| Crystal | Functional | Remark | Energy change of the surface reaction, each species adsorbed on its own [eV] |
|---|---|---|---|
| surface reaction CHCHC(ads) + O(ads) → CCHC(ads) + OH(ads) on Ru(0001) | RPBE//rev-vdW-DF2 | not checked against measurements | 0.81 |